Within rev-vdW-DF2 on r2SCAN+rVV10 geometries, the reaction Si-O + HCl → Si-Cl + H-O of one molecule with one Si-O bond in low-k organosilicate glass (SiCOH) with a 2:3 CH3:Si ratio (Si27C18O45H54 supercell) (at one 1.62 Å bond picked as typical, with the attacked Si bonded to 4 O, and the leaving O to 2 Si at an angle of 139° to the bond) (remark: not checked against measurements; the glass is a bond-switching model) is found to have an energy of the unreacted molecule adjacent to the bond vs. the isolated molecule and guest-free glass of -0.37 eV.
The reaction Al-O + NH3 → Al-NH2 + H-O of one molecule with one Al-O bond in Al2O3 (amorphous) (at one 1.83 Å bond picked for a low transition state, with the attacked Al bonded to 5 O, and the leaving O to 3 Al at angles of 118° and 148° to the bond) was studied in r2SCAN on r2SCAN+rVV10 geometries (remark: not checked against measurements; a learned potential made the glass; other bonds change too; the search is unsure in glasses with a metal; includes a lasting rearrangement of the glass), where its energy of the unreacted molecule adjacent to the bond vs. the isolated molecule and guest-free glass equals -0.13 eV.
The reaction Si-O + H2O → Si-OH + H-O of one molecule with one Si-O bond in amorphous silicon oxycarbide with 9% C and no H (modelled as Si42C10O64) (at one 1.68 Å bond picked for a low transition state and for a low product, with the attacked Si bonded to 3 O and 1 C, and the leaving O to 2 Si at an angle of 125° to the bond) was studied in r2SCAN+rVV10 (remark: not checked against measurements; the glass is a bond-switching model), where its energy of the unreacted molecule adjacent to the bond vs. the isolated molecule and guest-free glass equals -0.55 eV.
The reaction Si-F + HBr → Si-Br + HF of one molecule with one Si-F bond in fluorosilicate glass (SiOF) with 7% F (modelled as Si36F8O68) (at one 1.58 Å bond picked as typical, with the attacked Si bonded to F at 1.58, O at 1.60, O at 1.60 and O at 1.63 Å, and the leaving F to 1 Si) was studied in r2SCAN+rVV10 (remark: not checked against measurements; the glass is a bond-switching model), where its energy of the unreacted molecule adjacent to the bond vs. the isolated molecule and guest-free glass equals -0.15 eV.
Within PBE0-D3(BJ) on r2SCAN+rVV10 geometries, the reaction Si-O + H2O → Si-OH + H-O of one molecule with one Si-O bond in Al2SiO5 (amorphous) (at one 1.66 Å bond picked as typical, with the attacked Si bonded to 4 O, and the leaving O to 1 Si and 2 Al at angles of 106° and 116° to the bond) (remark: not checked against measurements; a learned potential made the glass; other bonds change too; the search is unsure in glasses with a metal) is found to have an energy of the unreacted molecule adjacent to the bond vs. the isolated molecule and guest-free glass of -0.83 eV.
The reaction Si-N + HF → Si-F + H-N of one molecule with one Si-N bond in hydrogenated amorphous silicon carbonitride (a-SiCN:H, 39 at.% H, Si36N22C28H54 cell) (at one 1.76 Å bond picked for a low transition state, with the attacked Si bonded to 1 H, 1 N and 2 C, and the leaving N to 3 Si at angles of 106° and 117° to the bond) was studied in PBE0-D3(BJ) on r2SCAN+rVV10 geometries (remark: not checked against measurements; the glass is a bond-switching model), where its energy of the unreacted molecule adjacent to the bond vs. the isolated molecule and guest-free glass equals -0.38 eV.
The reaction Si-N + H2 → Si-H + H-N of one molecule with one Si-N bond in silicon-rich amorphous SiN:H network in which H makes up 13% of the atoms (Si52N56H16 cell) (at one 1.79 Å bond picked as typical, with the attacked Si bonded to 1 H, 2 N and 1 Si, and the leaving N to 3 Si at angles of 108° and 115° to the bond) was studied in r2SCAN on r2SCAN+rVV10 geometries (remark: not checked against measurements; the glass is a bond-switching model), where its energy of the unreacted molecule adjacent to the bond vs. the isolated molecule and guest-free glass equals 0.69 eV.
Within rev-vdW-DF2 on r2SCAN+rVV10 geometries, the reaction P-O + H2 → P-H + H-O of one molecule with one P-O bond in BPSG with an atomic ratio B:P:Si = 3:2:14 (modeled as Si28B6P4O75) (at one 1.56 Å bond picked as typical, with the attacked P bonded to 4 O, and the leaving O to 1 P and 1 Si at an angle of 143° to the bond) (remark: not checked against measurements; the glass is a bond-switching model) is found to have an energy of the unreacted molecule adjacent to the bond vs. the isolated molecule and guest-free glass of 0.35 eV.